Q: What does r2SCAN+rVV10 give for monoclinic PtHfIrO₆ [#14]?
A: The D_calc is 11.23 g/cm^3, the formation energy with respect to competing phases is 42 meV per atom, the atomization energy per atom is 5.97 eV atom⁻¹ and the Fermi-level density of states is 0.21 per eV per atom.

Q: What does r²SCAN give for tetragonal Mn₄Co₃Ni(110) surface [#123]?
A: The surface formation energy is 2.08 J/m².

Task: estimate the r2SCAN+D4 result for monoclinic ZrI₂Br [#12].
Answer: rigidity modulus 8 GPa and Young's modulus 21 GPa

Q: What does r²SCAN give for Mo2AlGe3 [P1]?
A: The net spin moment is 0.00 μB/atom.